Simulation summary

DFT (r2SCAN) gives AuCuSnBi (space group P3m1) a density of states within about 0.2 eV of the Fermi level of 0.426 states/eV per atom and a mean Fermi velocity of 8.449 10⁵ m/s.
DFT-PBE gives H5Ti4 (space group P-42m) (-1.5% biaxial strain in the (001) plane) a density of states within about 0.2 eV of the Fermi level of 0.579 states/eV per atom, an energy relative to the unstrained cell of 1.636 meV/atom and a mean in-plane stress, positive in tension of -1.995 GPa.
DFT (LDA) gives CGe2Si3 (space group P3m1) (-4.5% biaxial strain in the (0001) plane) a density of states within about 0.2 eV of the Fermi level of 0.252 states/eV per atom.
DFT-PBEsol predicts that Mo2N (space group I41/amd) (+2% biaxial strain in the (001) plane) has a density of states within about 0.2 eV of the Fermi level of 0.680 states/eV per atom, an energy relative to the unstrained cell of 14.10 meV/atom and a mean in-plane stress, positive in tension of 9.597 GPa.